DFT results

Q: What does HSE06 on r²SCAN+rVV10 geometries give for tetragonal (P42/nmc) Hf0.5Zr0.5O2 with Zn on 3.12% of the cation sites and compensating vacancies on 1.56% of the O sites (clamped to the polar phase's (111) plane at -2% biaxial strain, in its own lowest orientation, one quasi-random Zr16Hf15ZnO63 cell) (remark: the same calculation in r2SCAN+rVV10 missed its lab check; the tetragonal cell is distorted, and is tetragonal only on average)?
A: The energy relative to the polar orthorhombic Pca2_1 film is 4.5 meV per formula unit.

Task: estimate the r2SCAN result for polar orthorhombic (Pca21) ZrO2 with Ca on 6.25% of the cation sites and compensating vacancies on 3.12% of the O sites (polar-phase (111) in-plane lattice, ε_∥ = 0%, this phase in its lowest-energy epitaxial orientation, single quasirandom Zr30Ca2O62 supercell) (remark: not checked against measurements; the polar phase is strongly distorted; the best-oriented polar phase is strongly distorted).
Answer: energy relative to the polar orthorhombic Pca2_1 film 0.0 meV per formula unit

Q: What does r2SCAN give for the tetragonal (P42/nmc) phase of HfO2 doped with Gd on 6.25% of cation sites, with 1.56% of the O sites vacant for charge compensation (polar-phase (111) in-plane lattice, ε_∥ = +3%, this phase in its lowest-energy epitaxial orientation, single quasirandom Hf30Gd2O63 supercell) (remark: the same calculation in r2SCAN+rVV10 missed its lab check; the tetragonal cell is distorted, and is tetragonal only on average)?
A: The energy relative to the polar orthorhombic Pca2_1 film is -7.1 meV per formula unit.

Task: estimate the LDA result for strontium-doped Hf0.5Zr0.5O2, monoclinic P21/c polymorph, 3.12% cation-site substitution, 1.56% of O sites vacant as compensation (polar-phase (111) in-plane lattice, ε_∥ = +1%, this phase in its lowest-energy epitaxial orientation, single quasirandom Zr16Hf15SrO63 supercell) (remark: not checked against measurements).
Answer: energy relative to the polar orthorhombic Pca2_1 film 28.6 meV per formula unit

Q: What does r²SCAN+rVV10 give for the tetragonal (P42/nmc) phase of Hf0.5Zr0.5O2 doped with Y on 12.5% of cation sites, with 3.12% of the O sites vacant for charge compensation (polar-phase (001) in-plane lattice, ε_∥ = +2%, this phase in its lowest-energy epitaxial orientation, single quasirandom Hf14Zr14Y4O62 supercell) (remark: this method missed its lab check; the tetragonal cell is distorted, and is tetragonal only on average)?
A: The energy relative to the polar orthorhombic Pca2_1 film is 13.9 meV per formula unit.

Task: estimate the LDA result for tetragonal (P42/nmc) HfO2 with Sn on 6.25% of the cation sites (clamped to the polar phase's (111) plane at -2% biaxial strain, in its own lowest orientation, one quasi-random Hf30Sn2O64 cell) (remark: the same calculation in r2SCAN+rVV10 missed its lab check; the tetragonal cell is distorted, and is tetragonal only on average).
Answer: energy relative to the polar orthorhombic Pca2_1 film 28.1 meV per formula unit

Q: What does PBEsol give for the tetragonal (P42/nmc) phase of HfO2 doped with Sc on 12.5% of cation sites, with 3.12% of the O sites vacant for charge compensation (polar-phase (111) in-plane lattice, ε_∥ = +2%, this phase in its lowest-energy epitaxial orientation, single quasirandom Hf28Sc4O62 supercell) (remark: the same calculation in r2SCAN+rVV10 missed its lab check; the tetragonal cell is distorted, and is tetragonal only on average)?
A: The energy relative to the polar orthorhombic Pca2_1 film is -8.3 meV per formula unit.

Task: estimate the HSE06 on r²SCAN+rVV10 geometries result for Ce-doped monoclinic HfO2 (P21/c) with 6.25% of cation sites substituted (polar-phase (001) in-plane lattice, ε_∥ = +3%, this phase in its lowest-energy epitaxial orientation, single quasirandom Hf30Ce2O64 supercell) (remark: not checked against measurements).
Answer: energy relative to the polar orthorhombic Pca2_1 film -114.1 meV per formula unit